We ran r2SCAN+U on AlCrGeO6 in P42nm and found that its Al RMS displacement per axis at 298 K is 0.058 Å, its Cr RMS displacement per axis at 298 K is 0.054 Å, its Ge RMS displacement per axis at 298 K is 0.055 Å and its O RMS displacement per axis at 298 K is 0.062 Å.
When Sc3As2S in #71 is calculated with r²SCAN, the Sc RMS displacement per axis at 298 K is 0.080 Å, the As RMS displacement per axis at 298 K is 0.070 Å and the S RMS displacement per axis at 298 K is 0.076 Å.
We ran r²SCAN on CuMg2 in #70 and found that its Mg RMS displacement per axis at 298 K is 0.107 Å and its Cu RMS displacement per axis at 298 K is 0.098 Å.
We ran r2SCAN+rVV10 on IrGaS3 in #11 and found that its Ga RMS displacement per axis at 298 K is 0.100 Å, its Ir RMS displacement per axis at 298 K is 0.068 Å and its S RMS displacement per axis at 298 K is 0.084 Å.
When Pr2Cu2O5 in Pbam is calculated with r²SCAN, the Pr RMS displacement per axis at 298 K is 0.076 Å, the Cu RMS displacement per axis at 298 K is 0.069 Å and the O RMS displacement per axis at 298 K is 0.092 Å.
We ran r²SCAN on SnGa2SrO6 in #148 and found that its Sr RMS displacement per axis at 298 K is 0.092 Å, its Ga RMS displacement per axis at 298 K is 0.069 Å, its Sn RMS displacement per axis at 298 K is 0.065 Å and its O RMS displacement per axis at 298 K is 0.076 Å.
We ran r2SCAN+rVV10 on KRb2H3 in #71 and found that its Rb RMS displacement per axis at 298 K is 0.167 Å, its K RMS displacement per axis at 298 K is 0.168 Å and its H RMS displacement per axis at 298 K is 0.209 Å.
We ran r²SCAN on CrCoS3 in #11 and found that its Co RMS displacement per axis at 298 K is 0.066 Å, its Cr RMS displacement per axis at 298 K is 0.078 Å and its S RMS displacement per axis at 298 K is 0.076 Å.
When SrCl2·2H2O in #15 is calculated with r2SCAN+rVV10, the Sr RMS displacement per axis at 298 K is 0.146 Å, the O RMS displacement per axis at 298 K is 0.150 Å, the H RMS displacement per axis at 298 K is 0.209 Å and the Cl RMS displacement per axis at 298 K is 0.148 Å.
When NiNaF3 in #62 is calculated with r2SCAN+U, the Na RMS displacement per axis at 298 K is 0.119 Å, the Ni RMS displacement per axis at 298 K is 0.075 Å and the F RMS displacement per axis at 298 K is 0.105 Å.
When A15 Mo3Si in #223 is calculated with r²SCAN, the Mo RMS displacement per axis at 298 K is 0.052 Å and the Si RMS displacement per axis at 298 K is 0.063 Å.
When perovskite ScCeO3 is calculated with r2SCAN+U, the Ce RMS displacement per axis at 298 K is 0.076 Å, the Sc RMS displacement per axis at 298 K is 0.063 Å and the O RMS displacement per axis at 298 K is 0.086 Å.
When AlMgLa3S7 in #173 is calculated with r²SCAN, the La RMS displacement per axis at 298 K is 0.092 Å, the Mg RMS displacement per axis at 298 K is 0.093 Å, the Al RMS displacement per axis at 298 K is 0.091 Å and the S RMS displacement per axis at 298 K is 0.093 Å.
When CaNiP2O7 in P-1 is calculated with r2SCAN+U, the Ca RMS displacement per axis at 298 K is 0.103 Å, the Ni RMS displacement per axis at 298 K is 0.075 Å, the P RMS displacement per axis at 298 K is 0.067 Å and the O RMS displacement per axis at 298 K is 0.090 Å.
We ran r²SCAN on AgLaO3 in #57 and found that its Ag RMS displacement per axis at 298 K is 0.071 Å, its La RMS displacement per axis at 298 K is 0.071 Å and its O RMS displacement per axis at 298 K is 0.088 Å.
We ran r²SCAN on TiMnMgS4 in #74 and found that its Mg RMS displacement per axis at 298 K is 0.107 Å, its Mn RMS displacement per axis at 298 K is 0.115 Å, its Ti RMS displacement per axis at 298 K is 0.114 Å and its S RMS displacement per axis at 298 K is 0.101 Å.